DFT results

Ti3V2O9 (C2/c) was studied in r2SCAN+U, where its phonon mean free path at 50% cumulative lattice thermal conductivity at 300 K (BTE, r2SCAN+U) equals 44.4 nm, its four-phonon scattering fraction for heat-carrying modes at 300 K from the Boltzmann transport equation with r2SCAN+U equals 6.3 % and its normalised phonon thermal conductivity κph/κph,bulk at grain size d = 50 nm and T = 300 K (r2SCAN+U) equals 60.3 %.
MnFeGaO4 (Imma) was studied in r2SCAN+U, where its phonon mean free path at 50% cumulative lattice thermal conductivity at 300 K (BTE, r2SCAN+U) equals 130.8 nm and its four-phonon scattering fraction for heat-carrying modes at 300 K from the Boltzmann transport equation with r2SCAN+U equals 4.2 %.